## Mo2WGe2 in P4/mbm, tetragonal
PBEsol results
formation energy from the elements: 0.11 eV per atom

## Co3FeNi4 in Cm, monoclinic
PBEsol results
average volume per atom: 10.5 A^3/atom

## Mn3Al2Sn in Cmmm, orthorhombic
PBEsol results
incompressibility: 136 GPa

## TiO2(B), +0.5% uniaxial strain along [100]
rigid-ion Morse (force field) results
remark: doubtful: it relaxed to a cell whose proportions differ from the given one's by over 8%
strain-induced change in total energy: 0.025 meV per atom
longitudinal stress in uniaxial tension (+) or compression (−): 0.187 GPa

## Zr3Ir2PdZnIn2 in Amm2, orthorhombic
LDA results
remark: doubtful: it includes the strain energy of another functional's geometry
formation energy from the elements: -0.67 eV per atom

## MnFe2Si in P42/mmc
PBEsol results
N(E) within ~0.4 eV of E_F: 0.898 states/eV per atom
spin polarization P close to the Fermi level: 74.08 %
largest atomic spin magnetic moment: 2.492 Bohr magnetons
energy relative to the Fm-3m ordering: 86.04 meV per atom

## double perovskite Sc2MnNiO6
N12 results
largest atomic spin magnetic moment: 2.712 Bohr magnetons

## Ir3Fe in Cmcm, orthorhombic, -1% biaxial strain in the (001) plane
PET-OMat-S (machine-learned potential) results
average volume per atom: 13.7 A^3/atom

## SrPdBr6 in R-3, rhombohedral
PET-OMat-S (machine-learned potential) results
average volume per atom: 31.9 A^3/atom

## AgPtCuAl5 in P4mm
WC results
theoretical band gap: 0.00 eV

## Li3Y3Pd2PtSi3 in Cm, monoclinic, Imm2 order
HSE06 results
theoretical band gap: 0.96 eV

## LaCoAlGa in Cmc21, on the lattice of YCoAlGa
HSE06 results
N(E) within ~0.2 eV of E_F: 0.398 states/eV per atom